When *CH3C(O)CC(CH2)O + *O → *CH3C(O)CC(CH)O + *OH on Mo(110) is calculated with rev-vdW-DF2 (remark: not checked against measurements), the reaction energy at infinite separation of the adsorbed species is 0.91 eV.